DFT results

Within DFT-PBEsol, tetragonal MgZnSi2N4 [I-4] (remark: doubtful: it relaxed to a cell whose proportions differ from the given one's by over 8%) is found to have a ZnSiN2–MgSiN2 mixing energy (I-42d endmembers as reference) of -4.191 meV atom⁻¹.